First-principles data

When ZrTiN2 (C2/m) is calculated with DFT (PBEsol), the DOS near E_F (about ±0.4 eV) is 0.399 states/eV per atom.

When Hf3Ru3BiP2 (P-6) is calculated with DFT (PBE), the DOS near E_F (about ±0.4 eV) is 0.488 states/eV per atom and the highest phonon frequency at q = 0 for the cell used in the calculation is 362.6 cm⁻¹.

We ran GFN1-xTB (tight binding) on germanium (Ge) (P63/mmc, No. 194) and found that its DOS near E_F (about ±0.4 eV) is 0.471 states/eV per atom.

When a substitutional chlorine impurity at the sulfur site (site 2 of 2) in Nb2BiSbS4 (P-3m1, No. 164) (1-in-16 replacement) is calculated with DFT (PBEsol) (remark: doubtful), the DOS near E_F (about ±0.4 eV) is 0.272 states/eV per atom.

We ran PW91 on a substitutional phosphorus impurity at the nitrogen site in titanium nitride (TiN) (1-in-16 replacement) and found that its DOS near E_F (about ±0.4 eV) is 0.426 states/eV per atom.

We ran r2SCAN meta-GGA on a substitutional nitrogen impurity at the oxygen site (6-fold site) in barium cuprate (BaCuO2) (Cmcm, No. 63) (dopant: N, 6.25%) and found that its DOS near E_F (about ±0.4 eV) is 0.272 states/eV per atom.

We ran AM05 on Mo substituting for W in TiWAl6 (P4/mmm) (1 in 4) and found that its DOS near E_F (about ±0.4 eV) is 0.366 states/eV per atom.

When PdNiPt2Ir4Si8 (Cm, No. 8) is calculated with DFT (PBEsol), the DOS near E_F (about ±0.4 eV) is 0.215 states/eV per atom and the mixing energy relative to Ir2PtPdSi4 and Ir2PtNiSi4 in the Pm structure is 0.924 meV atom⁻¹.

When a neutral vacant molybdenum site in MoTiC (P3m1, No. 156) (27-atom supercell) is calculated with DFT (PBE), the DOS near E_F (about ±0.4 eV) is 0.624 states/eV per atom.

When a substitutional germanium impurity at the silicon site in Cu2CaSi2 (I4/mmm, No. 139) (dopant: Ge, 25%) is calculated with MS2, the DOS near E_F (about ±0.4 eV) is 0.306 states/eV per atom.

When MoZrS4 (Pmmn, No. 59) is calculated with DFT (PBEsol), the DOS near E_F (about ±0.4 eV) is 0.572 states/eV per atom.

When a substitutional tellurium impurity at the antimony site in AlInAsSb (P3m1, No. 156) (1-in-9 replacement) is calculated with r2SCAN meta-GGA (remark: doubtful), the DOS near E_F (about ±0.4 eV) is 0.124 states/eV per atom.

When a substitutional zinc impurity at the iron site (site 3 of 4) in Ni3Co4Fe7 (P4/mmm, No. 123) (dopant: Zn, 14.3%) is calculated with vdW-DF-cx, the DOS near E_F (about ±0.4 eV) is 0.963 states/eV per atom, the spin polarisation in the vicinity of the Fermi level is -63.60 %, the total spin moment m_s of the cell is 24.75 Bohr magnetons and the largest atomic spin magnetic moment is 2.733 Bohr magnetons.

When CSi7 (Amm2, No. 38) is calculated with DFT (PBE), the DOS near E_F (about ±0.4 eV) is 0.098 states/eV per atom.

We ran DFT (PBE) on W3Cr2MoN6 (R3) and found that its DOS near E_F (about ±0.4 eV) is 0.616 states/eV per atom.

We ran r2SCAN+rVV10 on ZrPtS2Se2 (P3m1) and found that its DOS near E_F (about ±0.4 eV) is 0.077 states/eV per atom.

We ran optB88-vdW on a substitutional silver impurity at the indium site in BiAu2In (P-6m2, No. 187) (dopant: Ag, 25%) and found that its DOS near E_F (about ±0.4 eV) is 0.383 states/eV per atom.

When a substitutional hafnium impurity at the zirconium site in zirconium monosulfide (ZrS) (Pmmn, No. 59) (12.5% Hf-doped, under +1% (100) epitaxial strain) is calculated with DFT (PBEsol), the DOS near E_F (about ±0.4 eV) is 0.604 states/eV per atom.

When WMoNb2S4Se4 (Pm, No. 6) is calculated with GFN1-xTB (tight binding), the DOS near E_F (about ±0.4 eV) is 0.619 states/eV per atom and the mixing energy relative to NbWS2Se2 and NbMoS2Se2 in the Pm structure is 10.15 meV atom⁻¹.

We ran vdW-DF on Pt8S4SbSe11 (P3m1, No. 156) and found that its DOS near E_F (about ±0.4 eV) is 0.253 states/eV per atom.

When CaCu5-type lanthanum pentanickel is calculated with DFT (PBEsol), the DOS near E_F (about ±0.4 eV) is 1.078 states/eV per atom, the spin polarisation in the vicinity of the Fermi level is -27.70 % and the largest atomic spin magnetic moment is 0.332 Bohr magnetons.

We ran BLYP on a neutral niobium-on-aluminum antisite (site 2 of 5) in Al5NbTi2 (Pmm2, No. 25) (32-atom supercell) and found that its DOS near E_F (about ±0.4 eV) is 0.575 states/eV per atom.

When a substitutional gold impurity at the silver site (site 1 of 5) in Sn2CuAg5 (Pm, No. 6) (1-in-20 replacement) is calculated with r2SCAN meta-GGA, the DOS near E_F (about ±0.4 eV) is 0.255 states/eV per atom.

When a neutral copper-on-cadmium antisite in half-Heusler CuCdSb (24-atom supercell) is calculated with DFT (PBE) (remark: doubtful: the k-mesh, or the interpolation on it, may be too coarse), the DOS near E_F (about ±0.4 eV) is 0.314 states/eV per atom.